Computed values

intermetallic Ru₂CoSn (space group Fm3̄m), (110) surface plane, d_slab = 4.3 Å by PET-OMat-S (machine-learned potential) → surface energy 1.41 J/m²